oxygen vacancy near the a-La2O3/a-SiO2 interface (4.1 Å into the amorphous La2O3 from interface 1, at a site bonded to 4 La) was studied in HISS (remark: one site in one model; a nearby site is lower; a lower state of another sort isn't counted; a lower structure may be missing; the same calculation in HSE06 missed its lab check), where its transition level above valence band of amorphous La2O3 (+2/+1) equals 3.69 eV.